Simulation summary

PET-OMAD-S+D3(BJ) (machine-learned potential) gives CdI2-type MgI2 an isotropic shear modulus μ (Hill approximation) of 12.61 GPa, a VRH Young's modulus of 31.73 GPa, an elastic stiffness coefficient c11 of 51.14 GPa, an elastic stiffness coefficient c12 of 15.09 GPa, an elastic stiffness coefficient c13 of 10.22 GPa and an elastic stiffness coefficient c33 of 30.74 GPa.
Stillinger-Weber (force field) predicts that HgZnS2 (P3m1) has an isotropic shear modulus μ (Hill approximation) of 28.08 GPa, a VRH Young's modulus of 76.04 GPa, an elastic stiffness coefficient c11 of 130.3 GPa, an elastic stiffness coefficient c12 of 67.35 GPa, an elastic stiffness coefficient c13 of 63.89 GPa and an elastic stiffness coefficient c33 of 130.0 GPa.
PET-OMAD-S (machine-learned potential) predicts that ordered Ga0.125Al0.875As0.5Sb0.5 (Cm) has an isotropic shear modulus μ (Hill approximation) of 30.70 GPa, a VRH Young's modulus of 78.00 GPa, a Poisson's ratio (Voigt–Reuss–Hill average) of 0.270 and a Vickers hardness (empirical model) of 4.636 GPa.
optB88-vdW gives ordered Al0.5In0.5N (P-4m2) an isotropic shear modulus μ (Hill approximation) of 74.01 GPa, a VRH Young's modulus of 190.4 GPa, an energy of mixing ΔE_mix (reference states: AlN and InN, both in space group F-43m) of 67.48 meV atom⁻¹, a Poisson's ratio (Voigt–Reuss–Hill average) of 0.286, a longitudinal sound speed in the polycrystalline material of 6.822 km/s and a speed of sound (shear waves, polycrystal) of 3.732 km/s.
PET-OMat-S (machine-learned potential) predicts that ordered YSc1.5Al0.5N3 (C2/m) has an isotropic shear modulus μ (Hill approximation) of 118.8 GPa and a VRH Young's modulus of 292.7 GPa.
MACE-MPA-0 (machine-learned potential) gives Sr3LaSi8 (C222) an isotropic shear modulus μ (Hill approximation) of 32.90 GPa, a VRH Young's modulus of 84.17 GPa, a highest Γ-point phonon frequency of the simulation cell of 375.2 cm-1 and an energy of mixing ΔE_mix (reference states: SrSi2 and LaSi2, both in space group I41/amd) of 11.59 meV atom⁻¹.
PET-MAD-S 1.6 (machine-learned potential) predicts that ordered Cd0.75Hg0.25Se0.25Te0.75 (R3m) has an isotropic shear modulus μ (Hill approximation) of 12.43 GPa, a VRH Young's modulus of 33.79 GPa, an elastic stiffness coefficient c11 of 60.73 GPa, an elastic stiffness coefficient c12 of 31.55 GPa, an elastic stiffness coefficient c13 of 27.03 GPa and an elastic stiffness coefficient c33 of 67.00 GPa.
PET-OMAD-S (machine-learned potential) gives BaSnGe2 (Cmcm) an isotropic shear modulus μ (Hill approximation) of 18.61 GPa, a VRH Young's modulus of 47.59 GPa, a highest Γ-point phonon frequency of the simulation cell of 179.2 cm-1, an energy of mixing ΔE_mix (reference states: BaSn3 and BaGe3, both in space group P63/mmc) of 29.28 meV atom⁻¹, a Poisson's ratio (Voigt–Reuss–Hill average) of 0.278 and a longitudinal sound speed in the polycrystalline material of 3.117 km/s.
PET-MAD-S 1.6 (machine-learned potential) gives KRbZrF6 (P-3m1) an isotropic shear modulus μ (Hill approximation) of 16.18 GPa, a VRH Young's modulus of 41.06 GPa, an elastic stiffness coefficient c11 of 56.92 GPa, an elastic stiffness coefficient c12 of 21.07 GPa, an elastic stiffness coefficient c13 of 18.11 GPa and an elastic stiffness coefficient c33 of 41.44 GPa.
PET-OMAD-S (machine-learned potential) predicts that ordered Al0.75Ga0.25Sb (P-43m) has an isotropic shear modulus μ (Hill approximation) of 28.60 GPa, a VRH Young's modulus of 71.37 GPa, an elastic stiffness coefficient c11 of 73.23 GPa, an elastic stiffness coefficient c12 of 34.07 GPa and an elastic stiffness coefficient c44 of 36.87 GPa.
MEAM (force field) predicts that MnFeNi2 (I-4m2) (remark: not the ground state) has an isotropic shear modulus μ (Hill approximation) of 60.95 GPa, a VRH Young's modulus of 163.1 GPa, an elastic stiffness coefficient c11 of 220.3 GPa, an elastic stiffness coefficient c12 of 152.3 GPa, an elastic stiffness coefficient c13 of 134.0 GPa and an elastic stiffness coefficient c33 of 225.3 GPa.
PET-OMAD-S (machine-learned potential) predicts that ordered Cd0.8Zn0.2Se (Cm) has an isotropic shear modulus μ (Hill approximation) of 16.94 GPa, a VRH Young's modulus of 45.95 GPa, a highest Γ-point phonon frequency of the simulation cell of 208.3 cm-1, a Poisson's ratio (Voigt–Reuss–Hill average) of 0.356, a longitudinal sound speed in the polycrystalline material of 3.673 km/s and a speed of sound (shear waves, polycrystal) of 1.736 km/s.